Simulation summary

MnFeCo4Ni8 (Cm) was studied in PBEsol, where its average volume per atom equals 10.5 Å³/atom.

Y3Ag2In (P4/mmm) was studied in PBEsol, where its average volume per atom equals 23.9 Å³/atom.

Ge₂Si₅C (I-4) was studied in LAK, where its average volume per atom equals 18.1 Å³/atom.

Within PBEsol, MnAg₈Cu₂ (C2/m) is found to have an average volume per atom of 15.5 Å³/atom.

Cu₃PtZn (C2/c) was studied in r2SCAN, where its average volume per atom equals 12.7 Å³/atom.

Within r2SCAN, Ir₄Co (R-3m) is found to have an average volume per atom of 13.7 Å³/atom.

Os₅Ru₄As₆ (R3) was studied in SevenNet-0 (machine-learned potential), where its average volume per atom equals 16.0 Å³/atom.

Within PBEsol, LiAl₃Cu₁₂ (Im-3m) is found to have an average volume per atom of 11.9 Å³/atom.

BaSnRhGe₂ (Fmm2) was studied in WC, where its average volume per atom equals 22.8 Å³/atom.

Within r2SCAN, Sc₂CoP (Amm2) is found to have an average volume per atom of 16.4 Å³/atom.

Within MACE-MPA-0 (machine-learned potential), Co5Ga4Ge (P4/mmm) is found to have an average volume per atom of 11.9 Å³/atom.

Within SevenNet-l3i5 (machine-learned potential), BaSrLa₂F₁₀ (I4/mmm) is found to have an average volume per atom of 15.5 Å³/atom.

Within r2SCAN+D3(BJ), ordered Ti₀.₅Zr₀.₅S₂ (C2/c) is found to have an average volume per atom of 20.9 Å³/atom.

Within rev-vdW-DF2, Ni₅SiSe₂ (I4/mmm) is found to have an average volume per atom of 14.1 Å³/atom.

Y6PdCu5 (Cmmm) was studied in r2SCAN, where its average volume per atom equals 20.9 Å³/atom.

Within r2SCAN+D3(BJ), HfZrBr₄Cl₂ (C2) is found to have an average volume per atom of 29.2 Å³/atom.